Computed values

1. OSiMe3- and OH-terminated amorphous SiO2 (2.1 and 2.1 per nm², respectively), C atom (in C6H10; bonded to 2 C, and to Si of the surface) of reacted 3-hexyne (turned into C7H13 (with CH3 from the slab, on Si)), adsorbed at a surface density of 0.69 × 10¹⁴ per cm²: HSE06 ΔSCF on r2SCAN+rVV10 geometries (remark: not checked against measurements; one small patch, and a learned potential made the glass; the surface is metastable, as it has a lower form; other products may be lower) core-level C 1s binding-energy shift (relative to C bonded to 2 C in gaseous hexyne) -1.54 eV
2. In-Ga-Zn oxide (amorphous, 1:1:2 metal atomic ratio), In atom (bonded to 6 O; 2.82 Å from the defect) at interstitial H (charge -1; as a hydroxyl; nearest metals Zn at 2.5 Å, Zn at 2.6 Å, Zn at 2.6 Å, Zn at 2.6 Å and In at 2.7 Å): r²SCAN (remark: not checked against measurements; a learned potential made the glass; it may ionize in a larger cell; metals trap two of the electrons, and in HSE06 such forms are almost never as stable as charge +1; includes a lasting rearrangement of the glass; without the cell's charged background, about 0.2 eV higher per unit of positive charge; with the core hole its sign may differ) initial-state contribution to the In 1s binding energy shift from the average over In atoms in the defect-free film 0.20 eV, change in the atom's initial-state In 1s binding energy on introducing the defect 0.17 eV
3. cubic Co [Fm-3m, No. 225], under (111)[11-2] shear, all other stress components relaxed: GGA-PBEsol (remark: past the first instability in PBEsol) minimum Co–Co distance at maximum stress among atoms that are neighbors in the unstrained crystal 2.41 Å, max. Co-Co interatomic distance at max. stress (zero-strain neighbor list) 2.62 Å
4. ZrSiO4 [I41/amd], N on O's site next to P on Si's site, charge 0, Cs symmetry, local vibrational mode: the highest of 2, mainly a stretch of P-N: HSE06 at r2SCAN's lattice (remark: its lab check passed, but had no case like this) harmonic vibrational frequency 1186 1/cm